Task: estimate the PBE result for AlAs₄GaY₂ (Cm) (remark: doubtful: it includes the strain energy of another functional's geometry).
Answer: ΔE_f -0.61 eV/atom

Q: What does LAK give for InN₂Sc (P3m1) (remark: doubtful)?
A: The direction-averaged hole mass m_h (harmonic mean) is 1.320 mₑ.